First-principles data

When a nanosheet of NbMoS4 (uniaxially strained in-plane by +0.75%, normal to a shortest lattice vector) is calculated with PBEsol, the WF is 6.0 eV.
When a nanosheet of V2MoReS8 (uniaxially strained in-plane by +1.5%, normal to a shortest lattice vector) is calculated with PBE, the WF is 5.8 eV.
We ran PBEsol on a nanosheet of Ta2PdS6 and found that its WF is 5.5 eV.
When a sheet of Mn2AsPSe6 is calculated with r²SCAN+rVV10, the WF is 5.1 eV.
When a sheet of NbMoS3Se (+1.5% uniaxial strain along a shortest lattice vector) is calculated with r²SCAN+rVV10 (remark: doubtful), the WF is 6.1 eV.
We ran r2SCAN on a sheet of Ti2SSe3 and found that its WF is 5.4 eV.
We ran PBEsol on a nanosheet of tungsten disulphide (WS2) and found that its WF is 4.9 eV.
We ran PBEsol on a nanosheet of NbSSe (remark: doubtful) and found that its WF is 5.9 eV.